Computed values

At the r²SCAN level, Mg2SeS [P3m1] shows a largest longitudinal component of the piezoelectric stress tensor in any direction of 0.54 C/m², a largest longitudinal piezoelectric charge coefficient of 11.4 pC/N, a maximum shear piezoelectric charge constant of 15.5 pC/N, a hydrostatic piezoelectric strain coefficient (magnitude) of 1.1 pC/N, a longitudinal g_max of 162 mV m/N and a largest squared electromechanical coupling coefficient for thickness vibration of 5.5 %.

According to r²SCAN, stannite-type ZnCu₂GeS₄ has a largest longitudinal component of the piezoelectric stress tensor in any direction of 0.09 C/m², a largest longitudinal piezoelectric charge coefficient of 0.9 pC/N, a maximum shear piezoelectric charge constant of 1.9 pC/N, a hydrostatic piezoelectric strain coefficient (magnitude) of 0.0 pC/N, a longitudinal g_max of 9.2 mV m/N and a largest squared electromechanical coupling coefficient for thickness vibration of 0.1 %.

At the r²SCAN+rVV10 and r²SCAN level, wurtzite MgTe shows a largest longitudinal component of the piezoelectric stress tensor in any direction of 0.26 C/m², a largest longitudinal piezoelectric charge coefficient of 7.3 pC/N, a maximum shear piezoelectric charge constant of 10.6 pC/N, a hydrostatic piezoelectric strain coefficient (magnitude) of 0.0 pC/N, a longitudinal g_max of 105 mV m/N and a largest squared electromechanical coupling coefficient for thickness vibration of 1.6 %.

According to r²SCAN, BaSi₆ON₈ [#44] has a largest longitudinal component of the piezoelectric stress tensor in any direction of 0.94 C/m², a largest longitudinal piezoelectric charge coefficient of 3.4 pC/N, a maximum shear piezoelectric charge constant of 6.8 pC/N, a hydrostatic piezoelectric strain coefficient (magnitude) of 2.7 pC/N, a longitudinal g_max of 32.3 mV m/N and a largest squared electromechanical coupling coefficient for thickness vibration of 2.4 %.

According to r²SCAN, Sr₃LaC₂N₄F₅ [#8] has a largest longitudinal component of the piezoelectric stress tensor in any direction of 0.56 C/m², a largest longitudinal piezoelectric charge coefficient of 11.3 pC/N, a maximum shear piezoelectric charge constant of 24.0 pC/N, a hydrostatic piezoelectric strain coefficient (magnitude) of 2.3 pC/N, a longitudinal g_max of 101 mV m/N and a largest squared electromechanical coupling coefficient for thickness vibration of 2.6 %.

At the r²SCAN+rVV10 and r²SCAN level, barium gallium antimonide (BaGaSb) [#156] shows a largest longitudinal component of the piezoelectric stress tensor in any direction of 0.91 C/m², a largest longitudinal piezoelectric charge coefficient of 14.7 pC/N, a maximum shear piezoelectric charge constant of 29.7 pC/N, a hydrostatic piezoelectric strain coefficient (magnitude) of 8.4 pC/N, a longitudinal g_max of 52.1 mV m/N and a largest squared electromechanical coupling coefficient for thickness vibration of 3.2 %.

According to r²SCAN, silver zinc gallium sulfide (AgZnGaS₃) [#8] has a largest longitudinal component of the piezoelectric stress tensor in any direction of 0.27 C/m², a largest longitudinal piezoelectric charge coefficient of 3.5 pC/N, a maximum shear piezoelectric charge constant of 6.8 pC/N, a hydrostatic piezoelectric strain coefficient (magnitude) of 0.2 pC/N, a longitudinal g_max of 44.5 mV m/N and a largest squared electromechanical coupling coefficient for thickness vibration of 0.7 %.

According to r²SCAN+rVV10 and r²SCAN, CsHgBr3 [P3121] has a largest longitudinal component of the piezoelectric stress tensor in any direction of 0.09 C/m², a largest longitudinal piezoelectric charge coefficient of 8.9 pC/N, a maximum shear piezoelectric charge constant of 19.2 pC/N, a hydrostatic piezoelectric strain coefficient (magnitude) of 0.0 pC/N, a longitudinal g_max of 76.1 mV m/N and a largest squared electromechanical coupling coefficient for thickness vibration of 0.3 %.